Task: estimate the r2SCAN+SOC result for Ba4AgAu3Sb4 (space group C2) (remark: doubtful: it includes the strain energy of another functional's geometry).
Answer: ΔH$_{mix}$ relative to BaAgSb (I41md) and BaAuSb (I41md) 1.487 meV/atom